Simulation summary

Within r²SCAN+U, SrFe(PO₄)F₂ in P2₁/c, #14 is found to have an elastic constant (C44) of 44.8 GPa, an elastic constant (C55) of 52.3 GPa, an elastic constant (C66) of 29.6 GPa, an elastic constant (C15) of -15.6 GPa, an elastic constant (C25) of -12.3 GPa and an elastic constant (C35) of -5.1 GPa. La₂Ni₂Ge₂C in C2/m, #12 was studied in r2SCAN meta-GGA, where its elastic constant (C46) equals 13.6 GPa. Mn2NiPt6 in Fmmm was studied in r2SCAN meta-GGA, where its elastic constant (C11) equals 303 GPa, its elastic constant (C12) equals 166 GPa, its elastic constant (C13) equals 197 GPa, its elastic constant (C22) equals 287 GPa, its elastic constant (C23) equals 167 GPa and its elastic constant (C33) equals 306 GPa. Mn₃Si₃O₁₀ in C2/c, #15 was studied in r²SCAN+U, where its elastic constant (C11) equals 149 GPa, its elastic constant (C12) equals 40.2 GPa, its elastic constant (C13) equals 62.7 GPa, its elastic constant (C22) equals 148 GPa, its elastic constant (C23) equals 60.0 GPa and its elastic constant (C33) equals 211 GPa. Within r²SCAN+U+rVV10, MoOCl₃ in P2₁/c, #14 is found to have an elastic constant (C11) of 24.0 GPa, an elastic constant (C12) of 4.2 GPa, an elastic constant (C13) of 6.1 GPa, an elastic constant (C22) of 28.5 GPa, an elastic constant (C23) of 11.4 GPa and an elastic constant (C33) of 44.3 GPa. Within r²SCAN+U, scheelite-type ErCrO₄ is found to have an elastic constant (C11) of 279 GPa, an elastic constant (C12) of 146 GPa, an elastic constant (C13) of 106 GPa, an elastic constant (C33) of 236 GPa, an elastic constant (C44) of 63.0 GPa and an elastic constant (C66) of 73.6 GPa. CsVP₂O₇ in P2₁/c, #14 was studied in r²SCAN+U, where its elastic constant (C46) equals -1.1 GPa. Within r2SCAN meta-GGA, Y2MnC4 in P-1 is found to have an elastic constant (C24) of -10.8 GPa, an elastic constant (C25) of 2.8 GPa, an elastic constant (C26) of -3.9 GPa, an elastic constant (C34) of -24.5 GPa, an elastic constant (C35) of -0.1 GPa and an elastic constant (C36) of -7.1 GPa.